Simulation summary

Crystal & Symmetry & Case & Theory & Result \\
\hline
ScAsSe$_{2}$Te & R3m & fixed ScSbSe$_{2}$Te cell & PBE+D3(BJ) & lowest q = 0 optical phonon frequency ν$_{opt}$ (minus sign if imaginary) 42.64 1/cm \\
LiWO3 & R-3c & - & DFT-PBEsol & lowest q = 0 optical phonon frequency ν$_{opt}$ (minus sign if imaginary) -119.4 1/cm \\
PbSc2TiO6 & R32 & - & MACE-MPA-0 (machine-learned potential) & lowest q = 0 optical phonon frequency ν$_{opt}$ (minus sign if imaginary) -312.4 1/cm \\
W$_{2}$Ni$_{3}$Co$_{3}$ & Amm2 & - & PET-OMat-S (machine-learned potential) & lowest q = 0 optical phonon frequency ν$_{opt}$ (minus sign if imaginary) 98.75 1/cm \\
LaI$_{3}$ & P6$_{3}$/m & - & PET-MAD-S 1.6 (machine-learned potential) & lowest q = 0 optical phonon frequency ν$_{opt}$ (minus sign if imaginary) 50.27 1/cm \\
ordered InSe$_{0.5}$S$_{0.5}$ & R3m & - & SevenNet-0+D3(BJ) (machine-learned potential) & lowest q = 0 optical phonon frequency ν$_{opt}$ (minus sign if imaginary) 33.58 1/cm \\
ZrSSe & - & sheet & DFT-PBE & lowest q = 0 optical phonon frequency ν$_{opt}$ (minus sign if imaginary) 107.8 1/cm \\
HCdOCl & P6$_{3}$mc & +2.4% uniaxial deformation along [11$\bar{2}$0], cell otherwise fixed & DFT-PBE & lowest q = 0 optical phonon frequency ν$_{opt}$ (minus sign if imaginary) 11.79 1/cm; mean high-frequency relative permittivity 3.450; mean long-wavelength refractive index 1.858 \\
Ni$_{2}$AuIn$_{3}$ & Cmmm & - & PET-OMat-S (machine-learned potential) & lowest q = 0 optical phonon frequency ν$_{opt}$ (minus sign if imaginary) 56.65 1/cm \\
CdSc$_{2}$O$_{4}$ & Fd$\bar{3}$m & - & SevenNet-0+D3(BJ) (machine-learned potential) & lowest q = 0 optical phonon frequency ν$_{opt}$ (minus sign if imaginary) 117.1 1/cm \\
BaSc$_{2}$TiO$_{6}$ & Imm2 & - & rigid-ion Morse (force field) & lowest q = 0 optical phonon frequency ν$_{opt}$ (minus sign if imaginary) 121.7 1/cm \\
LaYO$_{3}$ & P3m1 & - & DFT-PBE & lowest q = 0 optical phonon frequency ν$_{opt}$ (minus sign if imaginary) 112.7 1/cm; mean high-frequency relative permittivity 4.606; mean long-wavelength refractive index 2.146; birefringence (n$_{e}$ − n$_{o}$) -0.049 \\
ScGa$_{3}$Al$_{2}$N$_{6}$ & Cm & - & PET-OMat-S (machine-learned potential) & lowest q = 0 optical phonon frequency ν$_{opt}$ (minus sign if imaginary) 137.1 1/cm \\
Fe$_{2}$Pt$_{3}$Co$_{3}$ & P4mm & - & MACE-MPA-0 (machine-learned potential) & lowest q = 0 optical phonon frequency ν$_{opt}$ (minus sign if imaginary) 88.31 1/cm \\
ordered Ga$_{0.25}$Al$_{0.75}$N & P$\bar{4}$3m & under +5.4% shear between [001] and [110] & DFT-r2SCAN & lowest q = 0 optical phonon frequency ν$_{opt}$ (minus sign if imaginary) 248.0 1/cm \\
EuPbHfTiO$_{6}$ & F$\bar{4}$3m & - & MACE-MPA-0 (machine-learned potential) & lowest q = 0 optical phonon frequency ν$_{opt}$ (minus sign if imaginary) -153.4 1/cm \\
ZrGe2O6 & C222 & - & MACE-MPA-0 (machine-learned potential) & lowest q = 0 optical phonon frequency ν$_{opt}$ (minus sign if imaginary) -90.23 1/cm \\
MnPt$_{2}$CoB$_{2}$ & Cm & - & PET-OMat-S (machine-learned potential) & lowest q = 0 optical phonon frequency ν$_{opt}$ (minus sign if imaginary) 97.25 1/cm \\
NaLaTi$_{2}$O$_{6}$ & Amm2 & - & MACE-MPA-0 (machine-learned potential) & lowest q = 0 optical phonon frequency ν$_{opt}$ (minus sign if imaginary) 44.33 1/cm \\
ZrHf$_{2}$Nb$_{2}$N$_{5}$ & R3m & - & PET-OMAD-S (machine-learned potential) & lowest q = 0 optical phonon frequency ν$_{opt}$ (minus sign if imaginary) 93.13 1/cm \\
BAlAsSb & P3m1 & - & PET-OMat-S (machine-learned potential) & lowest q = 0 optical phonon frequency ν$_{opt}$ (minus sign if imaginary) 73.58 1/cm \\
Ge$_{2}$Si & C2/m & under an applied pressure of 8 GPa & PET-OMat-S (machine-learned potential) & lowest q = 0 optical phonon frequency ν$_{opt}$ (minus sign if imaginary) 78.71 1/cm \\
Al4Sb3As & P-43m & - & PET-MAD-S 1.6 (machine-learned potential) & lowest q = 0 optical phonon frequency ν$_{opt}$ (minus sign if imaginary) 64.72 1/cm \\
NiCuMg & P3m1 & - & SevenNet-0 (machine-learned potential) & lowest q = 0 optical phonon frequency ν$_{opt}$ (minus sign if imaginary) 62.98 1/cm \\